NbHfSrNaO$_{6}$ (space group F$\bar{4}$3m) | DFT-PBEsol | mean atomic volume 13.0 Å³/atom
Ag-Cu-Au compound Ag$_{2}$CuAu$_{9}$ (space group C2/m) | HISS | N(E) within ~0.4 eV of E$_{F}$ 0.208 states/eV per atom
B2NSb, sheet, +1.5% biaxial strain in its plane | DFT-r2SCAN | energy relative to the unstrained structure 4.843 meV per atom | average in-plane stress (tensile positive) 1.573 N/m
MoCr$_{2}$Se$_{4}$Te$_{2}$ (space group P3m1), at 1.5 GPa | r²SCAN+rVV10 (remark: not the ground state; doubtful) | unit-cell parameter a 3.297 Å | c-axis length 20.00 Å | density ρ 6.801 g cm⁻³ | average nearest-neighbor distance ⟨d$_{NN}$⟩ 2.519 Å | minimum distance from Se to its nearest neighbors 2.436 Å | maximum distance from Se to its first-shell neighbors 2.438 Å
B1 YN, -0.5% biaxial strain in the (111) plane | DFT-r2SCAN | computed E$_{gap}$ 0.56 eV; vs observed: unstrained YN (Fm-3m): band gap 1.5 eV
neptunium silicide (NpSi) (space group P2$_{1}$/m), +1.5% biaxial strain in the (100) plane | DFT-PBEsol | out-of-plane strain normal to (100) -0.968 %
Au-Li compound AuLi$_{2}$ (space group I4$_{1}$/amd) | DFT (LDA) (remark: doubtful: it includes the strain energy of another functional's geometry) | energy relative to the Immm phase 37.12 meV per atom
palladium antimonide (Pd$_{7}$Sb) (space group Fm$\bar{3}$m) | PET-OMat-S (machine-learned potential) | aggregate compressional wave velocity V$_{P}$ 4.201 km s⁻¹ | v$_{t}$ (polycrystal) 1.830 km s⁻¹ | Debye temperature (elastic) 244.7 K
NiCdRbCsF$_{6}$ (space group F$\bar{4}$3m), spins alternating (111) planes | DFT-HSE06 | computed E$_{gap}$ 5.60 eV
niobium vanadium germanide (NbV$_{3}$Ge$_{8}$) (space group Immm) | PET-OMat-S (machine-learned potential) | isotropic shear modulus μ (Hill approximation) 87.35 GPa | Young's modulus (Voigt–Reuss–Hill average) 214.9 GPa | ν (Hill average) 0.230 | aggregate compressional wave velocity V$_{P}$ 5.791 km s⁻¹ | v$_{t}$ (polycrystal) 3.429 km s⁻¹ | Debye temperature (elastic) 454.5 K
C$_{4}$H$_{12}$Br$_{4}$FeP (space group F$\bar{4}$3m), +2% biaxial strain in the (001) plane, other dimensions held | r²SCAN+D3(BJ) | maximum site-projected spin moment 3.865 μ_B | energy relative to the unstrained structure 0.677 meV per atom | mean in-plane stress (negative in compression) 0.336 GPa
thallium lithium bismuth chloride (TlLi$_{2}$BiCl$_{6}$) (space group R$\bar{3}$) | MS-PBEl | computed E$_{gap}$ 3.61 eV
GaBN$_{2}$ (space group P$\bar{4}$m2), -1% uniaxial strain along [110] | PET-MAD-S 1.6+D3(BJ) (machine-learned potential) | energy relative to the unstrained structure 0.848 meV per atom | uniaxial stress (tension positive) -3.215 GPa
Li2GaMnSe4 (space group P2/m), spins alternating (001) planes | N12 | N(E) within ~0.4 eV of E$_{F}$ 0.398 states/eV per atom | maximum site-projected spin moment 3.259 μ_B
Y-Ru-Zn compound Y$_{3}$Ru$_{2}$Zn$_{4}$ (space group C2/m), +3% biaxial strain in the (001) plane, other dimensions held | optB88-vdW | N(E) within ~0.2 eV of E$_{F}$ 0.627 states/eV per atom
C$_{7}$H$_{5}$P (space group Pc), +0.5% uniaxial strain along [010] | HSE06+D3 | unit-cell parameter a 4.031 Å | b-axis lattice constant 5.798 Å | c-axis length 13.96 Å | density ρ 1.229 g cm⁻³ | average nearest-neighbor distance ⟨d$_{NN}$⟩ 1.163 Å | minimum distance from P to its nearest neighbors 1.715 Å
orthorhombic CuGeO3 (space group Pmma), +4.5% shear strain between [001] and [100] | optB88-vdW | net magnetic moment μ 0.18 Bohr magnetons per atom
manganese iron aluminum oxide (Mn$_{6}$FeAlO$_{2}$) (space group Fm$\bar{3}$m) | DFT-r2SCAN | density ρ 5.910 g cm⁻³ | average nearest-neighbor distance ⟨d$_{NN}$⟩ 2.148 Å | unit-cell parameter a 7.934 Å | average of the 12 shortest interatomic distances from the Al site 2.805 Å
B$_{5}$Al$_{2}$Sb$_{7}$ (space group I$\bar{4}$m2) | DFT-r2SCAN | density ρ 5.400 g cm⁻³ | average nearest-neighbor distance ⟨d$_{NN}$⟩ 2.377 Å | unit-cell parameter a 3.875 Å | c-axis length 39.33 Å | average of the 4 shortest interatomic distances from the B site 2.323 Å
TaNb2WSe8 (space group P-6m2) | rev-vdW-DF2 | N(E) within ~0.4 eV of E$_{F}$ 0.582 states/eV per atom
lanthanum platinum antimonide (La$_{2}$PtSb$_{2}$) (space group P6$_{3}$/mmc) | MS0 (remark: doubtful: the average over energy may be far from the value at the Fermi level itself, and can even change the other way) | N(E) within ~0.2 eV of E$_{F}$ 0.148 states/eV per atom
Au$_{5}$AsS$_{4}$ (space group P$\bar{1}$) | PET-MAD-S 1.6 (machine-learned potential) | mean atomic volume 20.7 Å³/atom
cobalt nickel boride (CoNi$_{7}$B$_{4}$) (space group Amm2) | PBEsol+DMFT | highest long-lived on-site d-electron moment in the paramagnetic (PM) phase 0.363 μ_B | instantaneous d-shell moment (maximum over sites) 1.458 μ_B | mass enhancement m*/m 1.465
C$_{4}$H$_{14}$Cl$_{2}$CoN$_{2}$O$_{6}$ (space group P2$_{1}$/c) | PET-OMat-S (machine-learned potential) (remark: without LO-TO splitting) | highest Γ-point phonon frequency 3548 cm-1
GaIn$_{5}$P$_{3}$Sb$_{3}$ (space group P3m1) | DFT-PBEsol | formation energy -0.07 eV/atom
ordered Cd$_{0.25}$Mg$_{0.75}$Se (space group Pmm2) | DFT-r2SCAN | mean atomic volume 26.8 Å³/atom
cesium rubidium mercury arsenide (CsRbHg$_{4}$As$_{2}$) (space group Pmm2) | SG4 | softest optical mode frequency at q = 0 (negative if unstable) 22.60 cm-1
Al$_{2}$In$_{4}$Sb$_{3}$As$_{3}$ (space group P$\bar{4}$m2) | DFT-r2SCAN (remark: doubtful: the gap is so narrow that the bands may be inverted) | harmonic mean of the directional hole effective masses 0.061 m₀
Mg$_{6}$Te$_{5}$Se (space group C2/m), -1.2% uniaxial strain along [010] | DFT-HSE06 | computed smallest direct gap 1.230 eV | harmonic mean of the directional hole effective masses 0.359 m₀ | energy relative to the unstrained structure 1.009 meV per atom | uniaxial stress (tension positive) -1.060 GPa
iron boride (FeB$_{2}$) (space group P6/mmm) | DFT-PBEsol | N(E) within ~0.4 eV of E$_{F}$ 0.655 states/eV per atom | spin polarization near E$_{F}$ -37.98 % | maximum site-projected spin moment 0.598 μ_B | magnetocrystalline anisotropy energy (positive for an easy axis) 0.002 meV per atom | MAE per unit volume (positive for easy-axis anisotropy) 0.038 MJ/m³ | orbital moment m$_{orb}$ of the most strongly magnetic element 0.017 μ_B
silver gold sulfide (AgAuS$_{2}$) (space group C2/m), +0.75% biaxial strain in the (010) plane | HSE06+D3(BJ) (remark: doubtful) | computed smallest direct gap 1.609 eV
C$_{16}$H$_{4}$F$_{6}$P$_{2}$O$_{2}$ (space group P$\bar{1}$) | r²SCAN+D3(BJ) (remark: doubtful: two programs disagree under rVV10) | harmonic mean of the directional hole effective masses 2.470 m₀